compound  symmetry  system  theory  remark  result
Mo3Ti5  No. 25  -  HSEsol  -  volume 15.9 Å³ per atom
Al3Pd2PtZr3  No. 189  (10-10) face, 17.9 Å film  DFT-LDA  -  work function 3.89 eV
Al6FeGe2  No. 189  -  HSE06 hybrid DFT  -  calculated band gap 0.00 eV
AlCu3Co  No. 107  (110) face, 3.8 Å film  HSE06 hybrid DFT  -  density of states within about 0.2 eV of the Fermi level 0.278 states/eV per atom; spin polarisation near the Fermi level 4.74 %
BaFeNiP2  Imm2  -  r2SCAN meta-GGA  -  density of states within about 0.4 eV of the Fermi level 0.517 states/eV per atom; largest spin moment on one atom 2.361 μB
Cu7CaO12  No. 204  neutral oxygen vacancy defect (v_O), 40-atom cell, from the pure elements  DFT (PBEsol)  -  defect formation energy 0.79 eV
PtMnSe3S  No. 6  -  r²SCAN+rVV10  -  mean distance from Se to its 3 nearest neighbours 2.500 Å; mean distance from S to its 3 nearest neighbours 2.391 Å
Pt3Al  P4/mbm  Ga substituting for Pt (site 2 of 3), 1 in 24  MACE-MPA-0 (machine-learned potential)  -  substitution energy -0.44 eV
ZnSr2Ba  No. 123  (110) face, 8.4 Å film  DFT (PBEsol)  -  surface energy 0.44 J/m²
Be2RaP2  No. 139  -  BEEF-vdW  -  mean electron mass 0.49 electron masses
Al2AuSc3  No. 123  (110) face, 12.0 Å film  r²SCAN+SOC  -  work function 3.93 eV
β-gallium oxide  No. 12  substitutional nickel impurity at the gallium site (Ni_Ga) (6-fold site), 12.5% Ni  HSE06 hybrid DFT  -  calculated gap between filled and empty levels 2.097 eV; net spin moment of the cell 1 μB; largest spin moment on one atom 0.896 μB
Mo3WS3Te5  No. 6  substitutional phosphorus impurity at the sulfur site (P_S) (site 1 of 3), 16.7% P  r²SCAN+rVV10  -  lattice constant a 5.863 Å; lattice constant b 3.418 Å; lattice constant c 13.85 Å; mean distance from the doped site to its 3 nearest neighbours 2.401 Å; change in volume per atom -0.587 %
VSe2H  No. 160  -  PET-OMAD-S+D3(BJ) (machine-learned potential)  -  bulk modulus 77 GPa
Zn3Cd5S7Se  No. 156  neutral antisite selenium on the sulfur sublattice (Se_S) (site 7 of 7), 48-atom cell  r2SCAN meta-GGA  -  mean outward shift of the defect site's first shell of neighbours 0.088 Å; largest shift of a host atom 0.092 Å
ZrCrMo5P4  Amm2  -  DFT (PBEsol)  -  energy of formation -0.66 eV per atom
GaAu2CaGe  No. 129  (100) face, 8.6 Å film  WC  doubtful  density of states within about 0.2 eV of the Fermi level 0.485 states/eV per atom
InLa4Ge  No. 11  -  r2SCAN meta-GGA  -  density of states within about 0.4 eV of the Fermi level 1.028 states/eV per atom
SrMgGe  Pnma  Sb substituting for Ge, 1 in 8  HSE06 hybrid DFT  doubtful: it includes the strain energy of another functional's geometry  substitution energy -0.49 eV
SiN2  No. 205  substitutional cobalt impurity at the silicon site (Co_Si), 1 in 16  r²SCAN+rVV10  -  substitution energy 3.17 eV
Al2GeSe  I-42d  (110) surface, 4.1 Å film  PET-OMAD-S+D3(BJ) (machine-learned potential)  -  surface energy 0.82 J/m²
Nb5VMo6Si4  C2  -  r2SCAN meta-GGA  -  volume 15.2 Å³ per atom
Ca4H6BrCl  No. 12  -  r2SCAN meta-GGA  -  volume 14.6 Å³ per atom
GaZnFe4  No. 12  (010) face, 8.1 Å film  r2SCAN meta-GGA  -  net moment 1.75 μB per atom